Calculated properties

Q: What does HSE06-D3(BJ)//r2SCAN+rVV10 with a ωB97M-V cluster correction give for the etch step (*Ge)(*Si)(*SiF)SiF + HF(g) → (*Ge)(*SiF)SiF2 + *SiH (HF breaking the Si-Si back bond; Ge in place of one of the site's Si neighbours) on F-terminated Si(100)-(2×1) (one F per dimer atom) (1.18 nm² supercell) (remark: not checked against measurements)?
A: The adsorption energy before reaction (negative if bound) is -0.36 eV and the reaction energy (from the separated reactants to the product) is -0.80 eV.

Task: estimate the CCSD(T)//ωB97X-D3(BJ) result for the gas-phase dissociation BrCN → CBr + N (parent molecule: cyanogen bromide) (remark: not checked against measurements).
Answer: bond dissociation energy at 0 K 7.94 eV

Task: estimate the RPBE on rescaled r2SCAN geometries result for a freestanding 1.1 nm (100) film of cubic CoSi in P213 (thickness: 20 atomic layers, termination on both faces: Co/Si cut 1.32 Å above the next Co/Si layer, temperature: 300 K, current direction: more conductive in-plane <100>) (remark: not checked against measurements; functionals differ widely on its moments).
Answer: ballistic conductance per width 4.04 G₀/nm, ballistic conductance per cross-sectional area 0.281 ×10¹⁵ S/m², ratio to the bulk's ballistic conductance per area 3.73, ratio to the bulk's conductivity (at the same constant relaxation time) 2.82 and share of the ballistic conductance in the majority spin channel 50 %

Task: estimate the r2SCAN+rVV10 result for the reaction AsH3(g) → AsH2* + H* (dissociative adsorption) at the two atoms of one dimer (bare Ge and bare Ge) on clean Ge(3 ML)/Si(001)-(2×1) (surface cell area 2.36 nm²).
Answer: length of the new As-Ge bond in the product 2.44 Å and length of the new H-Ge bond in the product 1.54 Å